| crystal | case | functional | remark | result |
|---|---|---|---|---|
| anatase (TiO2) | substitutional bismuth impurity at the titanium site, with the pure elements as reservoirs | hybrid DFT (HSE06) | a hybrid suits this metal reservoir poorly; not checked against measurements | defect formation enthalpy with the Fermi energy at midgap 7.58 eV; equilibrium charge state for a mid-gap Fermi level 1 e; E_form at the VBM (q = +1) 5.74 eV; E_form at the VBM (q = -1) 10.99 eV |
| m-ZrO2 | substitutional lanthanum impurity at the zirconium site, with the pure elements as reservoirs | r²SCAN with HSE06 band edges | not checked against measurements | defect formation enthalpy with the Fermi energy at midgap 2.24 eV; equilibrium charge state for a mid-gap Fermi level -1 e |
| AlN | substitutional strontium impurity at the aluminum site, with the pure elements as reservoirs | hybrid DFT (HSE06) | a lower state may be missing; not checked against measurements | defect formation enthalpy with the Fermi energy at midgap 4.80 eV; equilibrium charge state for a mid-gap Fermi level -1 e; E_form at the VBM (q = +2) 5.50 eV; E_form at the VBM (q = +1) 5.63 eV; E_form at the VBM (q = 0) 6.30 eV; E_form at the VBM (q = -1) 7.60 eV |